DFT results

formula & symmetry & functional & remark & theoretical band gap [eV] \\
\hline
La₂Yb₂Se₅S & #8 & HSE06 & 4f levels left out & 1.21 \\
Bi₂Sb₂S₃Se₃ & #26 & rev-vdW-DF2 & - & 0.97 \\
TiFeH & Pmma & WC & - & 0.00 \\
ZrTi₂Se₆ & #12 & HSE06+D3(BJ) & doubtful & 0.22 \\